Calculated properties

| Crystal | Space group | System | Method | Result |
|---|---|---|---|---|
| monoclinic Zr₄Zn₂O (zirconium zinc oxide) | No. 12 | - | derived from VASP (r²SCAN) and from the RPA on formation and cohesion (on r²SCAN's orbitals) | disagreement between the RPA's formation energy and the functional's 0.052 eV per atom |
| tetragonal AuGaSe₂ (gold gallium selenide) | No. 122 | - | DFT-HSE06 | computed band gap 0.26 eV |
| ScAu2Al | Fm-3m | (111) surface | DFT-r2SCAN | surface energy 1.24 J/m2 |
| Ti5Fe3 | Immm | - | DFT-r2SCAN | largest atomic moment 1.32 μB; magnetisation 0.00 T; size of the spin polarisation at Fermi level 0.00 %; lead of parallel spins over the best other order -6 meV per magnetic atom |